TlAg2RhF6 (space group R3, no. 146) by DFT (r2SCAN) -> V/N 14.9 Å³ per atom
K2AgBi (space group P63/mmc) by r2SCAN+rVV10 -> density 4.90 g/cc, energy relative to competing phases 71 meV atom⁻¹, cohesion energy 2.21 eV/atom, electronic DOS g(E_F) 0.02 per eV per atom
NiP8 (space group P1, no. 1) by DFT (r2SCAN) -> ΔH_f -0.03 eV/atom
HfNb4C3N2 (space group R-3m, no. 166) by DFT (r2SCAN) -> density 9.05 g/cc, energy relative to competing phases 42 meV atom⁻¹, cohesion energy 7.45 eV/atom, electronic DOS g(E_F) 0.32 per eV per atom
K3BP2 (space group C2/c, no. 15) by r2SCAN+rVV10 -> ΔH_f -0.54 eV/atom
LiTlBeCl6 (space group P1, no. 1) by r2SCAN+rVV10 -> V/N 23.2 Å³ per atom
PdTe3Se2 (space group P-3m1, no. 164) by r2SCAN+rVV10 -> net magnetic moment μ 0.00 μB/atom
LiPbP (space group P63/mmc, no. 194) by r2SCAN+rVV10 -> density 6.57 g/cc, energy relative to competing phases 124 meV atom⁻¹, cohesion energy 3.04 eV/atom, electronic DOS g(E_F) 0.05 per eV per atom
AgAu3Bi2 (space group R-3m, no. 166) by linear response in PBEsol -> λ_e-ph 0.51
Tm2PtO2Se2Cl2 (space group P-3m1, no. 164), temperature: 300 by r2SCAN+rVV10 -> κ_lat along the highest-conductivity axis (T = 300 K, r2SCAN+rVV10) 39.4 W/(m K), isotopically pure average lattice thermal conductivity at room temperature (r2SCAN, BTE) 27.80 W/(m K), relative weight of four-phonon processes in the scattering of heat-conducting phonons at room temperature (r2SCAN Boltzmann transport) 5 %, κ-weighted median phonon MFP (r2SCAN, BTE, 300 K) 126.1 nm, κ_ph,a (300 K, r2SCAN BTE) 39.37 W/(m K), κ_ph(300 K) parallel to b from the Peierls–Boltzmann equation at the r²SCAN level 39.37 W/(m K)
ZrNbBC (space group Cmcm, no. 63) by DFT-PBE -> net magnetic moment μ 0.00 μB/atom
P3NSe3 (space group R3) by r2SCAN, of the electrons alone, at long wavelengths -> n 2.796, refractive index anisotropy (Δn) 0.297
β-PbF2 by r2SCAN, of the electrons alone, at long wavelengths -> refractive index anisotropy (Δn) 0.000, n 1.787; vs experiment: refractive index = 1.818 (cubic, single crystal, at 400 nm)
SrAlSnTaO6 (space group R3m, no. 160) by r2SCAN+rVV10 -> net magnetic moment μ 0.00 μB/atom
Tl4CaBr6 (space group C2/m, no. 12) by hybrid DFT (HSE06) -> calculated bandgap energy 3.67 eV
CsCuZrTe3 (space group Cmcm, no. 63) by DFT (r2SCAN) -> density 5.62 g/cc, energy relative to competing phases -28 meV atom⁻¹, cohesion energy 3.82 eV/atom